{"formula": "rocksalt MnO", "sg": "#225", "case": "start: HSE06", "xc": "DFT (HSE06)", "band gap of the HSE06 run from which G0W0 starts [eV]": 2.92}
{"formula": "K3Mn2P2F", "sg": "#139", "case": "start: HSE06", "xc": "DFT (HSE06)", "band gap of the HSE06 run from which G0W0 starts [eV]": 1.14}
{"formula": "rhombohedral FeF3", "sg": "#167", "xc": "DFT (HSE06)", "band gap of the HSE06 run from which G0W0 starts [eV]": 5.44}
{"formula": "Ni(ClO4)2", "sg": "R-3", "xc": "DFT (HSE06)", "band gap of the HSE06 run from which G0W0 starts [eV]": 5.51}
{"formula": "CoCl", "sg": "P63/mmc", "case": "start: HSE06", "xc": "DFT (HSE06)", "band gap of the HSE06 run from which G0W0 starts [eV]": 1.76}
{"formula": "CrMoO4", "sg": "I41md", "case": "start: HSE06", "xc": "DFT (HSE06)", "band gap of the HSE06 run from which G0W0 starts [eV]": 1.61}
{"formula": "Cr(OH)2", "sg": "I4122", "case": "start: HSE06", "xc": "DFT (HSE06)", "band gap of the HSE06 run from which G0W0 starts [eV]": 3.30}
{"formula": "Fe5O7", "sg": "#8", "xc": "DFT (HSE06)", "band gap of the HSE06 run from which G0W0 starts [eV]": 0.82}
{"formula": "CaFe2Se4", "sg": "#97", "case": "start: HSE06", "xc": "DFT (HSE06)", "band gap of the HSE06 run from which G0W0 starts [eV]": 1.89}
{"formula": "CdMnO2", "sg": "#122", "case": "start: HSE06", "xc": "DFT (HSE06)", "band gap of the HSE06 run from which G0W0 starts [eV]": 1.03}
{"formula": "ZnFeO2", "sg": "Fdd2", "case": "start: HSE06", "xc": "DFT (HSE06)", "band gap of the HSE06 run from which G0W0 starts [eV]": 0.96}
{"formula": "MnF3", "sg": "#15", "xc": "DFT (HSE06)", "band gap of the HSE06 run from which G0W0 starts [eV]": 2.38}